Computed values

orthorhombic SiAs2; r2SCAN+rVV10; dNN(Si–As) 2.36 Å
LiCa2C3H (P4/mbm); DFT (r2SCAN); smallest carbon–carbon separation d_min 1.32 Å; dNN(Li–H) 1.87 Å; dNN(Ca–H) 2.49 Å
HfZr2N3 (P-3m1); DFT (r2SCAN); dNN(Hf–N) 2.25 Å; dNN(Zr–N) 2.28 Å
KLi6BiO6 (R-3m); DFT (r2SCAN); dNN(Li–O) 1.94 Å; dNN(Bi–O) 2.13 Å; dNN(K–Li) 3.01 Å
BaBi2F12 (P-1); r2SCAN+rVV10; dNN(Bi–F) 1.96 Å; dNN(Ba–F) 2.74 Å
Bi4Ir6O19 (I23); DFT (r2SCAN); dNN(Ir–O) 1.93 Å; dNN(Bi–O) 2.39 Å
CdAl4As4S (R3m); DFT (r2SCAN); dNN(Al–S) 2.27 Å; dNN(Al–As) 2.46 Å; dNN(Cd–S) 2.57 Å
Tl2HgSnSe4 (I-42m); r2SCAN+rVV10; dNN(Sn–Se) 2.55 Å; dNN(Hg–Se) 2.72 Å; dNN(Tl–Se) 3.37 Å
MgTa2O6 (P321); DFT (r2SCAN); dNN(Ta–O) 1.89 Å; dNN(Mg–O) 2.04 Å
CdZn2S3 (Cc); DFT (r2SCAN); dNN(Zn–S) 2.33 Å; dNN(Cd–S) 2.52 Å
R-MnO2; r2SCAN+U; dNN(Mn–O) 1.88 Å
ScI3 (R-3); r2SCAN+rVV10; dNN(Sc–I) 2.88 Å
LaTiO2N (I212121); DFT (r2SCAN); dNN(Ti–N) 1.93 Å; dNN(Ti–O) 1.99 Å; dNN(La–O) 2.45 Å
Sr2FePdO6 (R-3); r2SCAN+U; dNN(Fe–O) 1.97 Å; dNN(Pd–O) 1.99 Å; dNN(Sr–O) 2.54 Å
IO2F (P212121); r2SCAN+rVV10; dNN(I–O) 1.78 Å; dNN(I–F) 1.93 Å
LuPtP (P-6m2); DFT (r2SCAN); dNN(Pt–P) 2.35 Å; dNN(Lu–Pt) 3.02 Å
Ba3MnSb2O9 (C2/c); r2SCAN+U; dNN(Sb–O) 1.93 Å; dNN(Mn–O) 2.15 Å; dNN(Ba–O) 2.83 Å
CaN (C2/m); DFT (r2SCAN); smallest nitrogen–nitrogen separation d_min 1.24 Å; dNN(Ca–N) 2.37 Å
Ti3SnO8 (P2); DFT (r2SCAN); dNN(Ti–O) 1.85 Å; dNN(Sn–O) 2.02 Å
Ba2SnSe2S2 (P21/m); r2SCAN+rVV10; dNN(Sn–S) 2.39 Å; dNN(Sn–Se) 2.50 Å; dNN(Ba–S) 3.20 Å
Cu2GaAlSe2S2 (C2); DFT (r2SCAN); dNN(Al–S) 2.28 Å; dNN(Cu–S) 2.29 Å; dNN(Ga–S) 2.32 Å; dNN(Al–Se) 2.39 Å
CuAlBr4 (P-42c); r2SCAN+rVV10; dNN(Al–Br) 2.32 Å; dNN(Cu–Br) 2.44 Å
Sr5As3H (P63/mcm); r2SCAN+rVV10; dNN(Sr–H) 2.84 Å; dNN(Sr–As) 3.07 Å
Ba(PF6)F (P-1); DFT (r2SCAN); dNN(P–F) 1.60 Å; dNN(Ba–F) 2.52 Å